When Ni5Pt4Ru (P4/mmm) is calculated with r²SCAN, the reflectivity at 450 nm is 68 %, the reflectivity at 550 nm is 72 %, the reflectivity at 633 nm is 75 % and the reflectivity at 650 nm is 75 %.
We ran r²SCAN on ScTaAl4 (F-43m) and found that its Sc-3d N(E_F) per eV per Sc atom is 0.12, its Ta-5d N(E_F) per eV per Ta atom is 0.37 and its Al-3p N(E_F) per eV per Al atom is 0.012.
We ran r2SCAN+rVV10 on N2O2Pd (R-3m) and found that its Pd 4d orbital occupancy per atom is 7.9, its occupied Pd 4d band centre relative to the VBM is -3.71 eV, its N 2p orbital occupancy per atom is 3.0, its occupied N 2p band centre relative to the VBM is -4.84 eV, its O 2p orbital occupancy per atom is 4.7 and its occupied O 2p band centre relative to the VBM is -3.33 eV.
When Ga2ScY2 (P4/mbm) is calculated with r²SCAN, the wavelength at the reflectance minimum is 500 nm and the reflectance R(λ_dip) is 37 %.
We ran HSE on IrO6RbU (Imma) and found that its max abs(m) in Ir atomic spheres is 0.66 Bohr magnetons.
When Ba2MnS5Sc (Cmc2_1) is calculated with r2SCAN+rVV10, the maximum spin moment within an atomic sphere is 3.41 Bohr magnetons and the energy by which the best altermagnetic configuration is favored over the best non-altermagnetic one is -81 meV per magnetic atom.
We ran r²SCAN on BIr2Rh4Sc2 (I4/mmm) and found that its Sc-3d N(E_F) per eV per Sc atom is 0.24, its Rh-4d N(E_F) per eV per Rh atom is 0.51, its Ir-5d N(E_F) per eV per Ir atom is 0.52 and its B-2p N(E_F) per eV per B atom is 0.13.
We ran r²SCAN on CuPtRhTi (Pmmm) and found that its elastic modulus c44 is 135 GPa, its elastic modulus c55 is 127 GPa and its elastic modulus c66 is 126 GPa.
When ScTa2Fe3 (P4/mmm) is calculated with r²SCAN, the Sc 3d orbital occupancy per atom is 1.9, the centre of gravity of the occupied Sc 3d states with respect to the Fermi energy is -1.81 eV, the Ta 5d orbital occupancy per atom is 4.1, the centre of gravity of the occupied Ta 5d states with respect to the Fermi energy is -2.84 eV, the Fe 3d orbital occupancy per atom is 6.9 and the centre of gravity of the occupied Fe 3d states with respect to the Fermi energy is -1.92 eV.
We ran r²SCAN on LiCd2GaS4 (I-42m) and found that its m_e* (∥ ab) is 0.24 mₑ and its electron mass parallel to the c-axis is 0.25 mₑ.
We ran r²SCAN on AgCo4NiS8 (F-43m) and found that its formation enthalpy is -0.46 eV/atom.
We ran r2SCAN+SOC on He (Fm-3m) and found that its r2SCAN band gap with spin-orbit coupling is 18.24 eV.